First-principles data

- ZrSn$_{3}$S$_{8}$ (space group P-3m1): PET-MAD-S 1.6+D3(BJ) (machine-learned potential) elastic stiffness c44 10.55 GPa, maximum zone-centre vibrational frequency of the computational cell 355.1 cm⁻¹, Voigt-Reuss-Hill Poisson ratio ν$_{VRH}$ 0.254
- ordered Sc$_{0.4}$In$_{0.2}$Al$_{0.4}$N (space group R-3m): PET-OMat-S (machine-learned potential) elastic stiffness c44 107.4 GPa, Voigt-Reuss-Hill Poisson ratio ν$_{VRH}$ 0.249
- Al$_{3}$Nb$_{3}$N$_{8}$ (space group P-6): SevenNet-l3i5 (machine-learned potential) elastic stiffness c44 34.49 GPa, maximum zone-centre vibrational frequency of the computational cell 895.7 cm⁻¹, Voigt-Reuss-Hill Poisson ratio ν$_{VRH}$ 0.386, polycrystalline longitudinal elastic wave velocity v$_{l}$ 6.770 km s⁻¹, transverse sound velocity v$_{t}$ of the polycrystalline aggregate 2.923 km s⁻¹, elastic Debye temperature θ$_{D}$ 404.4 K
- Al$_{8}$C$_{4}$SO$_{3}$ (space group R3m): MACE-MPA-0 (machine-learned potential) (remark: doubtful: it relaxed to a cell whose proportions differ from the given one's by over 8%) elastic stiffness c44 19.59 GPa, maximum zone-centre vibrational frequency of the computational cell 821.4 cm⁻¹, enthalpy of mixing ΔH$_{mix}$ from the R3m end members Al$_{2}$CO and Al$_{2}$CS 13.83 meV per atom, Voigt-Reuss-Hill Poisson ratio ν$_{VRH}$ 0.269, polycrystalline longitudinal elastic wave velocity v$_{l}$ 6.878 km s⁻¹, transverse sound velocity v$_{t}$ of the polycrystalline aggregate 3.867 km s⁻¹
- AgCu$_{3}$O$_{2}$ (space group R-3m): GGA-PBE (remark: doubtful) elastic stiffness c44 5.65 GPa, Voigt-Reuss-Hill Poisson ratio ν$_{VRH}$ 0.435, polycrystalline longitudinal elastic wave velocity v$_{l}$ 3.643 km s⁻¹, transverse sound velocity v$_{t}$ of the polycrystalline aggregate 1.235 km s⁻¹, elastic Debye temperature θ$_{D}$ 170.8 K
- hexagonal Ta$_{2}$N (space group P-31m): PET-MAD-S 1.6 (machine-learned potential) elastic stiffness c44 146.0 GPa, Voigt-Reuss-Hill Poisson ratio ν$_{VRH}$ 0.296, polycrystalline longitudinal elastic wave velocity v$_{l}$ 5.014 km s⁻¹, transverse sound velocity v$_{t}$ of the polycrystalline aggregate 2.701 km s⁻¹, elastic Debye temperature θ$_{D}$ 378.4 K; vs measured: Ta2N (phase not stated): Debye temperature = 231 K
- ordered Ga$_{0.5}$Al$_{0.5}$B$_{2}$N$_{3}$ (space group P3m1): MACE-MPA-0 (machine-learned potential) elastic stiffness c44 101.8 GPa, Voigt-Reuss-Hill Poisson ratio ν$_{VRH}$ 0.258, estimated Vickers hardness (empirical correlation) 22.98 GPa
- Fe5Rh4Co (space group P4/m): MACE-MPA-0 (machine-learned potential) elastic stiffness c44 115.1 GPa, Voigt-Reuss-Hill Poisson ratio ν$_{VRH}$ 0.343
- ordered Na$_{1.5}$Li$_{1.5}$Bi (space group P-6m2): MACE-MPA-0 (machine-learned potential) elastic stiffness c44 8.55 GPa
- SrBi$_{2}$O$_{6}$ (space group P-31m): SevenNet-l3i5 (machine-learned potential) elastic stiffness c44 28.36 GPa, Voigt-Reuss-Hill Poisson ratio ν$_{VRH}$ 0.301, polycrystalline longitudinal elastic wave velocity v$_{l}$ 4.048 km s⁻¹, transverse sound velocity v$_{t}$ of the polycrystalline aggregate 2.161 km s⁻¹, elastic Debye temperature θ$_{D}$ 281.0 K
- ordered SnS$_{1.5}$Se$_{0.5}$ (space group R-3m): GGA-PBEsol elastic stiffness c44 24.17 GPa, Voigt-Reuss-Hill Poisson ratio ν$_{VRH}$ 0.235, polycrystalline longitudinal elastic wave velocity v$_{l}$ 3.933 km s⁻¹, transverse sound velocity v$_{t}$ of the polycrystalline aggregate 2.313 km s⁻¹, elastic Debye temperature θ$_{D}$ 264.8 K
- Hf$_{2}$TiCN$_{2}$ (space group P-3m1): PET-OMat-S (machine-learned potential) elastic stiffness c44 172.2 GPa, Voigt-Reuss-Hill Poisson ratio ν$_{VRH}$ 0.228, polycrystalline longitudinal elastic wave velocity v$_{l}$ 6.527 km s⁻¹, transverse sound velocity v$_{t}$ of the polycrystalline aggregate 3.877 km s⁻¹, elastic Debye temperature θ$_{D}$ 569.3 K
- Be2Co4GaGe (space group R-3m): PET-OMat-S (machine-learned potential) elastic stiffness c44 88.89 GPa
- MoO$_{3}$ (space group P6/mmm): GGA-PBEsol elastic stiffness c44 55.34 GPa
- Fe$_{2}$PtPd (space group I4/mmm): PET-OMat-S (machine-learned potential) elastic stiffness c44 169.9 GPa, Voigt-Reuss-Hill Poisson ratio ν$_{VRH}$ -0.094, polycrystalline longitudinal elastic wave velocity v$_{l}$ 4.207 km s⁻¹, transverse sound velocity v$_{t}$ of the polycrystalline aggregate 3.100 km s⁻¹, elastic Debye temperature θ$_{D}$ 422.2 K
- ordered Mg$_{0.5}$Zn$_{0.5}$S$_{0.5}$Se$_{0.5}$ (space group P3m1): r2SCAN+D3(BJ)-ATM elastic stiffness c44 18.96 GPa, Voigt-Reuss-Hill Poisson ratio ν$_{VRH}$ 0.338, polycrystalline longitudinal elastic wave velocity v$_{l}$ 5.061 km s⁻¹, transverse sound velocity v$_{t}$ of the polycrystalline aggregate 2.505 km s⁻¹, elastic Debye temperature θ$_{D}$ 296.4 K
- AgCuAl$_{2}$ (space group R3m): MACE-MPA-0 (machine-learned potential) elastic stiffness c44 32.57 GPa, Voigt-Reuss-Hill Poisson ratio ν$_{VRH}$ 0.351, polycrystalline longitudinal elastic wave velocity v$_{l}$ 4.685 km s⁻¹, transverse sound velocity v$_{t}$ of the polycrystalline aggregate 2.242 km s⁻¹, elastic Debye temperature θ$_{D}$ 300.7 K
- Ta2VC3 (space group I4/mmm): PET-OMat-S (machine-learned potential) elastic stiffness c44 154.2 GPa
- Au$_{3}$SbS$_{3}$ (space group R3c): SevenNet-l3i5 (machine-learned potential) elastic stiffness c44 13.78 GPa, maximum zone-centre vibrational frequency of the computational cell 320.9 cm⁻¹, Voigt-Reuss-Hill Poisson ratio ν$_{VRH}$ 0.286, polycrystalline longitudinal elastic wave velocity v$_{l}$ 2.048 km s⁻¹, transverse sound velocity v$_{t}$ of the polycrystalline aggregate 1.121 km s⁻¹, elastic Debye temperature θ$_{D}$ 129.2 K
- NaLiGaH$_{2}$ (space group I4mm): PET-OMat-S (machine-learned potential) elastic stiffness c44 19.38 GPa
- SrCoNiAs2 (space group I-4m2): SevenNet-l3i5 (machine-learned potential) elastic stiffness c44 27.47 GPa
- ordered Mg$_{0.5}$Zn$_{0.5}$SiO$_{3}$ (space group R3): GGA-PBE elastic stiffness c44 57.92 GPa, Voigt-Reuss-Hill Poisson ratio ν$_{VRH}$ 0.281, polycrystalline longitudinal elastic wave velocity v$_{l}$ 8.424 km s⁻¹, transverse sound velocity v$_{t}$ of the polycrystalline aggregate 4.651 km s⁻¹, elastic Debye temperature θ$_{D}$ 736.5 K
- Ta$_{2}$WMo$_{2}$ (space group I4mm): EAM (force field) elastic stiffness c44 108.5 GPa
- Pt4SeS7 (space group P3m1): PET-OMat-S+D3(BJ) (machine-learned potential) elastic stiffness c44 41.79 GPa, Voigt-Reuss-Hill Poisson ratio ν$_{VRH}$ 0.205